DFT results

According to rev-vdW-DF2, the transition state for diffusion of N into the Si/Ti-terminated C54-TiSi2(131) surface (axes a < b < c, 1.4 N atoms/nm², between its most stable site on the surface and that up to 2.15 Å deep) has a signed vertical distance of N above the clean slab's top atoms of -0.47 angstrom, a d_min(N–Si) of 1.79 angstrom, a d_min(N–Ti) of 1.90 angstrom and a Bader charge on N of -1.85 e.